DFT results

An ordered monolayer of the carboxylic acid C13H23F3O2 (R-COOH → RCOO* + H*, R = 12,12,12-trifluorododecyl, H* on a surface anion) on clean α-Al2O3(0001) surface (3.83 molecules per nm², 3 per cell) was studied in rev-vdW-DF2 (remark: not checked against measurements; includes a rearrangement of the surface; a surface atom has sunk, which raises the work function, and another form may be as low), where its energy change per molecule on reaction of the gas with the uncoated surface (negative if energy is released) equals -3.34 eV and its grafting energy per unit area from the vapour onto the ungrafted surface (negative = favourable) equals -12.8 eV/nm². Within r2SCAN, elemental silicon (Si) (space group Fd-3m) (under a constant hydrostatic pressure of 4 GPa, in shear on (111) along [11-2], other stresses relaxed, stress and strain counted from the hydrostatic state) is found to have an enthalpy change on shearing to 1.4% strain at constant pressure of 0.7 meV per atom, an enthalpy change on shearing to 3.5% strain at constant pressure of 4.4 meV per atom, an enthalpy change on shearing to 7% strain at constant pressure of 17.1 meV per atom, an enthalpy change on shearing to 10.5% strain at constant pressure of 37.1 meV per atom, an enthalpy change on shearing to 14% strain at constant pressure of 62.7 meV per atom and an enthalpy change on shearing to 17.5% strain at constant pressure of 92.4 meV per atom. A Zn atom (bonded to 4 O at 1.93 to 1.97 Å) in non-crystalline In–Ga–Zn oxide with [In]:[Ga]:[Zn] = 1:3:6 (defect-free, quenched sample 3) was studied in HSE06 on r2SCAN geometries (remark: such values missed their lab check; a learned potential made the glass), where its ⁶⁷Zn NMR quadrupolar coupling parameter C_Q equals 13.2 MHz. A Si dangling bond (backed by three Si, a centre of the Pb family) near the interface of Si4O5N2/Si(001) interface (0.9 Å into the Si from interface 1, total charge -1, reaction: Si-H + H in a bond of the channel → bare Si + H2) was studied in HSE06 (remark: one path at one site in one model; the bonds that change differ from those named; this method missed its lab check), where its energy of the initial state relative to the neutral dangling bond alone, H2 in the gas and an electron at the conduction edge of Si equals 0.13 eV, its energy of the transition state relative to the neutral dangling bond alone, H2 in the gas and an electron at the conduction edge of Si equals 0.86 eV and its energy of the final state relative to the neutral dangling bond alone, H2 in the gas and an electron at the conduction edge of Si equals 0.58 eV. Within BEEF-vdW on rescaled rev-vdW-DF2 geometries, In in place of one Ta atom 1.2 Å below the Si-terminated TaSi2(10-12) surface (In relaxes off the site) (remark: the same calculation in rev-vdW-DF2 missed its lab check on pure metals) is found to have a formation energy of substitutional In at the Ta site relative to InH3(g) − 3/2 H2(g) and Ta(s) of -0.56 eV and an energy of segregation from the corresponding site 4.2 Å deep to this site (negative if favorable) of -3.18 eV. Within ωB97X-D3(BJ), gaseous Sn(SiCl3)Cl3 (name: trichloro(trichlorosilyl)tin) is found to have a ZPVE of 0.278 eV and a maximum harmonic wavenumber ν̃_max of 632 cm-1. An In atom (bonded to 3 C) of gaseous triethylindium (InEt3) (isolated molecule) was studied in RPBE ΔSCF on r2SCAN+rVV10 geometries (remark: its lab check passed, but lacked some of these elements), where its XPS chemical shift of In 3d5/2 referenced to In bound to 3 C in gaseous In(CH3)3 equals -0.37 eV. the gas-phase dissociation Cu(OH)2 → Cu(OH) + OH was studied in PBE0-D3(BJ)//ωB97X-D3(BJ) (remark: not checked against measurements; the double hybrid and the other functionals disagree), where its BDE at 0 K equals 3.06 eV.